Computed values

ZrCo3 in Cmcm | r2SCAN | magnetization M: 1.04 μB per atom
UPt6Sn in P4/mmm | r2SCAN | calculated electronic band gap: 0.00 eV
Sr2B2O5 in P-1 | r2SCAN | calculated electronic band gap: 4.61 eV
(213) VRe4B3 surface in I4/mcm | PBEsol | surface energy: 2.98 J/m²